Formula; Symmetry; Method; Result
WNiRu2; P4/mmm; DFT-r2SCAN; bulk modulus B_0 312 GPa
Y2PdGe3; Pmm2, no. 25; DFT-r2SCAN; "number of 4p electrons per germanium atom in filled states 3.0; Ge 4p-band center vs. E_F (occupied states) -3.38 eV"
MgCrV(PO4)2(OH)2; P-1, no. 2; DFT-HSE06; "max. abs. magnetic moment per Cr atom (within atomic spheres) 2.47 μ_B; max. abs. magnetic moment per V atom (within atomic spheres) 1.56 μ_B"
BaAg2Al4; Cmmm, no. 65; DFT-r2SCAN; bulk modulus B_0 60 GPa